Simulation summary

harmonic transition-state theory on optB88-vdW//rev-vdW-DF2 gives the reaction Rh(acac)(cod)* → Rh(cyclo[CCH2CH2CHCHCH2CH2CH])(acac)* + H* on Rh(211) precovered with 7.9 O per nm² (1.78 nm² cell, acac: acetylacetonate, cod: 1,5-cyclooctadiene) (remark: the same calculation in rev-vdW-DF2 missed its lab check on clean surfaces' barriers; the surface itself rearranges; may be too fast, as any rise to the separated fragments isn't counted) a log10(kf/s⁻¹) at 200 °C of 2.5, a log10(kf/s⁻¹) at 300 °C of 4.3 and a log10(kf/s⁻¹) at 400 °C of 5.5.

harmonic transition-state theory on optB88-vdW//rev-vdW-DF2 predicts that the reaction Mo((CH3)3CN)2(N(CH3)2)2* → Mo((CH3)3CN)(N(CH3)2)2* + (CH3)3CN* on Mo(110) precovered with 5.7 CH3 per nm² (supercell area of 1.75 nm²) (remark: the same calculation in rev-vdW-DF2 missed its lab check on clean surfaces' barriers; getting through the layer probably has a higher barrier; may be too fast, as any rise to the separated fragments isn't counted) has a log10(kf/s⁻¹) at 200 °C of -2.5, a log10(kf/s⁻¹) at 300 °C of -1.0, a log10(kf/s⁻¹) at 400 °C of 0.0 and a log10(reaction probability per collision from the gas) at 300 °C, site blocking by the layer ignored of -10.6.

harmonic transition-state theory on r2SCAN+rVV10//rev-vdW-DF2 predicts that the elementary step Ir(MeNC(Me)NMe)(CO)2* → Ir(CH3NC(CH3)NCH2)(CO)2* + H* on a CO-precovered (5.6 nm⁻²) Ir(111) slab (1.61 nm² cell, Me-amd: N,N'-dimethylacetamidinate) (remark: the same calculation in rev-vdW-DF2 missed its lab check on clean surfaces' barriers; may be too fast, as any rise to the separated fragments isn't counted) has a log10(kf/s⁻¹) at 200 °C of 5.1, a log10(kf/s⁻¹) at 300 °C of 6.1 and a log10(kf/s⁻¹) at 400 °C of 6.9.

harmonic transition-state theory on RPBE//rev-vdW-DF2 gives NH3(ads) → NH2(ads) + H(ads) on Ru(0001) at a C2H5 precoverage of 5.9 nm⁻² (supercell area of 1.02 nm²) (remark: the reactant is unbound in this method, so this means little) a log10(kf/s⁻¹) at 200 °C of 1.4, a log10(kf/s⁻¹) at 300 °C of 3.5 and a log10(kf/s⁻¹) at 400 °C of 5.0.